r2SCAN on HSE06 geometries gives the C_{O}-Ti_{Hf} associate in ferroelectric orthorhombic hafnium oxide (charge -1, spin 1/2, on the O site with 3 Hf at a mean 2.10 Å, about C1 symmetry, nucleus: O with 3 Hf at 2.04 to 2.14 Å, 2.73 Å from the atom with the most spin) (remark: this charge is never the stable one; the electron may be partly the host's own) a nuclear quadrupole coupling constant of ¹⁷O of 1.61 MHz and a N↑ − N↓ in the atom's Voronoi cell of 0.041 electrons.